Simulation summary

At the r2SCAN+rVV10 level, C$_{13}$H$_{14}$O$_{2}$S$_{2}$ in P$\bar{1}$ shows a mean Bader basin volume (C) of 10.1 Å³, a mean Bader basin volume (H) of 6.1 Å³, a mean Bader basin volume (O) of 17.8 Å³ and a mean Bader basin volume (S) of 24.4 Å³.